First-principles data

[r2SCAN meta-GGA] HfSnW2O10 (Cm): ΔHf = -2.4 eV/atom
[RPA@r2SCAN] CaAl2 (R-3m): ΔHf = 0.0 eV/atom; vs observed: CaAl2 (Fd-3m): formation enthalpy = -100 kJ/mol, or -0.346 eV/atom
[DFT-LDA] aluminium antimonate (Cmcm) (remark: doubtful: it includes the strain energy of another functional's geometry): ΔHf = -2.1 eV/atom
[OFR2] Nb3TiGe2Sn2 (P3m1): ΔHf = -0.2 eV/atom